Relaxed structures from a DFT study of the recoil ejection of AlCl from the surface of initially bare Al(110), then modified (added Cl: 13.3 per nm²)

They can include metastable forms, forms that only their symmetry keeps from distorting, and reference structures, such as a clean host or a free molecule. Many lattices were held, and may come from another functional. Learned potentials proposed many of the starting structures, and made any amorphous part.

A slab (64 Al and 12 Cl atoms), relaxed in r2SCAN with the first 24 atoms held:
76
Lattice="11.281 0 0 0 7.9769 0 0 0 29.3" pbc="T T F"
Al 1.41 1.994 2
Al 4.23 1.994 2
Al 7.051 1.994 2
Al 9.871 1.994 2
Al 1.41 5.983 2
Al 4.23 5.983 2
Al 7.051 5.983 2
Al 9.871 5.983 2
Al 0 0 3.41
Al 2.82 0 3.41
Al 5.641 0 3.41
Al 8.461 0 3.41
Al 0 3.988 3.41
Al 2.82 3.988 3.41
Al 5.641 3.988 3.41
Al 8.461 3.988 3.41
Al 1.41 1.994 4.82
Al 4.23 1.994 4.82
Al 7.051 1.994 4.82
Al 9.871 1.994 4.82
Al 1.41 5.983 4.82
Al 4.23 5.983 4.82
Al 7.051 5.983 4.82
Al 9.871 5.983 4.82
Al 2.822 3.988 6.213
Al 8.452 7.975 6.223
Al 11.272 7.974 6.236
Al 5.655 0.001 6.26
Al 0.004 3.981 6.301
Al 5.649 3.99 6.252
Al 8.458 3.985 6.266
Al 2.809 7.973 6.308
Al 1.411 1.997 7.739
Al 4.243 1.972 7.72
Al 7.061 2.006 7.739
Al 9.853 2.013 7.711
Al 9.854 5.946 7.702
Al 1.414 5.969 7.738
Al 4.23 6 7.71
Al 7.056 5.97 7.744
Al 2.843 3.977 9.062
Al 5.638 3.978 9.115
Al 8.459 7.96 9.094
Al 11.255 7.972 9.051
Al 5.641 7.965 9.163
Al 2.801 0.019 9.26
Al -0.001 3.993 9.267
Al 8.491 3.988 9.252
Al 4.237 5.953 10.55
Al 1.438 2.049 10.642
Al 4.237 2.004 10.605
Al 9.889 1.957 10.577
Al 1.407 5.981 10.592
Al 9.87 6.024 10.575
Al 7.073 2.015 10.65
Al 7.085 5.918 10.724
Al 0.036 7.975 11.836
Al 8.484 0.019 11.919
Al 2.865 4.028 11.905
Al 5.618 3.978 11.923
Al 5.677 7.957 11.899
Cl 10.137 3.334 13.498
Cl 4.83 7.718 13.836
Cl 0.541 0.286 14.122
Cl 2.212 4.894 14.068
Cl 5.916 3.186 14.186
Cl 8.407 0.417 14.31
Al 10.178 1.647 14.789
Cl 7.972 5.397 16.001
Cl 2.958 2.178 16.168
Al 6.39 4.057 16.176
Al 2.637 4.233 16.157
Cl 4.567 5.308 16.636
Cl 10.338 2 16.82
Cl 1.22 5.16 17.363
Cl 6.515 2.478 17.522
